Computed values

With PBEsol, we obtain for Y3As2 in R-3m, No. 166 a bulk modulus B0 of 59 GPa.
Calculations on Pb3TeSeI2 in Cm, No. 8 with SevenNet-0 (machine-learned potential) yield a lowest ω_opt(Γ) (< 0 if imaginary) of 28.46 cm⁻¹.